Computed values

formula  space group  system  theory  remark  result
Nb2Au  I4/mcm, no. 140  -  r²SCAN  -  reflectivity at 589 nm 58.37 %; n at 589 nm 3.231; extinction coefficient at 589 nm 3.625; n at 193 nm 1.433; extinction coefficient at 193 nm 1.661
La4NiPdN4  Cmmm, no. 65  -  PBEsol  -  D(E) averaged from about 0.2 eV below to about 0.2 eV above E_F 0.213 states/eV per atom
Hg6S5Te  C2  -  LAK  doubtful: it includes the strain energy of another functional's geometry  formation energy from the elements -0.03 eV atom⁻¹
CaPtSn  P213, no. 198  with the lattice vectors of SrPtSn  SG4  -  D(E) averaged from about 0.4 eV below to about 0.4 eV above E_F 0.510 states/eV per atom